Calculated properties

| formula | space group | case | measured | functional | remark | result |
|---|---|---|---|---|---|---|
| η-AuSn₄(001) slab | Ccce | film thickness 6.5 Å | - | optB88-vdW | doubtful: it includes the strain energy of another functional's geometry | surface energy per unit area 0.53 J/m2 |
| GaAl₂B₂As₅ | R3m | - | - | PET-OMat-S+D3(BJ) (machine-learned potential) | without LO-TO splitting | ω_max(Γ) 668 cm-1 |
| K₂CaCdSb₂ | P-4m2 | Bi atom occupying a Cd lattice site, 1-in-4 replacement | - | DFT (PBEsol) | doubtful: the moment doesn't fit the electron count, so bands are partly filled on this k-mesh | calculated E_gap (HOMO-LUMO) 0.000 eV |
| Mg₂SnSiP₄ | I-4 | Ga atom occupying a Sn lattice site, 1-in-8 replacement | - | MS1 | doubtful: it includes the strain energy of another functional's geometry | ΔE_sub 0.68 eV |
| Y₂FeGa₆(111) slab | Fm-3m | film thickness 14.8 Å | - | hybrid DFT (HSE06) | doubtful | vacuum work function 4.30 eV |
| MnFe₂Ni(11-20) slab | P-6m2 | film thickness 4.9 Å | - | hybrid DFT (HSE06) | - | calculated band gap 0.00 eV |
| Hf2ZrTi2S10 | C2/m | - | - | r2SCAN+D3(BJ) | - | avg. interlayer spacing 5.783 Å |
| Ti6ZnAl | Pm-3 | - | - | MS-B86bl | - | density of states within about 0.4 eV of the Fermi energy 1.173 states/eV per atom |
| C15 CeNi₂ | - | Gd atom occupying a Ce lattice site, 1-in-8 replacement | - | DFT (PBEsol) | - | density of states within about 0.4 eV of the Fermi energy 2.002 states/eV per atom; degree of spin polarisation around EF -1.28 %; total magnetic moment per cell 6.889 μ_B; maximum spin magnetic moment on a single atom 6.914 μ_B |
| Sr3ScTi2O9 | P-3m1 | neutral Sr vacancy (site 2 of 2), 30-atom cell | - | DFT (r2SCAN) | - | density of states within about 0.4 eV of the Fermi energy 0.585 states/eV per atom |
| CaCu6As2 | P4/mmm | neutral As interstitial, 36-atom cell | - | HSEsol | - | density of states within about 0.4 eV of the Fermi energy 0.238 states/eV per atom |
| SnCoGe | F-43m | (110) surface, 18.7 Å film | - | HSEsol | - | calculated band gap 0.00 eV |
| zinc-blende ZnS | - | B atom occupying a Zn lattice site, 1-in-27 replacement | undoped ZnS (β, F-43m): band gap 3.6 eV (0 K) | r2SCAN-L | - | calculated largest spacing between adjacent energy levels near the Fermi level 2.228 eV; calculated E_gap (HOMO-LUMO) 0.000 eV |
| WMoAl2N4 | P3m1 | - | - | PET-MAD-S 1.6 (machine-learned potential) | - | VRH shear modulus G 75.51 GPa; Young's modulus (Voigt–Reuss–Hill average) 204.1 GPa; stiffness matrix element C11 334.8 GPa; stiffness matrix element C12 148.3 GPa; stiffness matrix element C13 159.9 GPa; stiffness matrix element C33 493.7 GPa |
| Ge5Si3C6 | P1 | neutral Si-on-C antisite (site 4 of 6), 28-atom cell | - | DFT (r2SCAN) | - | density of states within about 0.4 eV of the Fermi energy 0.093 states/eV per atom |
| FeCoPt | I4mm | - | - | DFT (PBEsol) | - | atomic volume 12.4 Å³/atom |
| chalcopyrite CuGaTe2 | I-42d | Ru substituting for Cu, 1 in 10 | - | DFT (r2SCAN) | - | total magnetic moment per cell 3 μ_B; maximum spin magnetic moment on a single atom 1.858 μ_B |
| Rh₂NiAl₃(110) slab | P4/mmm | film thickness 6.3 Å | - | DFT (r2SCAN) | - | vacuum work function 4.85 eV |
| Ni₂AgCuIn₈ | P422 | - | - | DFT (r2SCAN) | - | length of lattice vector a 6.644 Å; lattice parameter c 5.334 Å; density 8.513 g/cc; mean nearest-neighbour (NN) spacing 2.697 Å; separation of the closest pair of atoms 2.667 Å |
| Rh₂B | Pnma | - | - | DFT (r2SCAN) | - | atomic volume 11.5 Å³/atom |
| TaTi2Mo5 | P42/mmc | - | - | DFT (PBEsol) | - | bulk elastic modulus 225 GPa |
| Ni₃Al(001) slab | Pmmn | film thickness 4.3 Å | - | DFT (PBEsol) | - | surface energy per unit area 2.18 J/m2 |
| Sn₄S₅Te₃ | P3m1 | neutral vacant S site (site 3 of 5), supercell size: 36 atoms | - | r2SCAN+D3(BJ)+SOC | - | density of states within about 0.4 eV of the Fermi energy 0.416 states/eV per atom |
| TiRh₂ | - | film, in (010) orientation,, thickness of about 12 Å, with substitution of the outermost Ti by Mn | - | HSE03 | - | vacuum work function 4.79 eV |
| MgNi₄Ga₃(10-10) slab | R-3m | film thickness 5.9 Å | - | DFT (PBEsol) | - | surface energy per unit area 1.73 J/m2 |
| YCu₄Zn₂(101) slab | I4/mmm | film thickness 7.8 Å | - | hybrid DFT (HSE06) | - | vacuum work function 4.46 eV |
| Ti₆Ga₂As | P-62m | - | - | DFT (r2SCAN) | - | length of lattice vector a 7.022 Å; lattice parameter c 3.450 Å |
| Sn3Ge4 | R-3m | As substituting for Ge (site 2 of 4), 1 in 24 | - | DFT (LDA) | - | density of states within about 0.4 eV of the Fermi energy 0.142 states/eV per atom |
| CaMoSiO₅ | C2/c | Al atom occupying a Si lattice site, 1-in-4 replacement | - | r2SCAN+D3(BJ)-ATM | doubtful: it includes the strain energy of another functional's geometry | ΔE_sub -0.12 eV |
| Co7Ga | Fm-3m | Si substituting for Ga, 1 in 4 | - | DFT (r2SCAN) | doubtful | total magnetic moment per cell 46.96 μ_B |
| Zr₆Sc₂Si | Immm | - | - | optB88-vdW | - | density of states within about 0.4 eV of the Fermi energy 1.216 states/eV per atom |
| Au₂GeBi₂(100) slab | P-1 | film thickness 7.9 Å | - | DFT (r2SCAN) | - | calculated band gap 0.00 eV |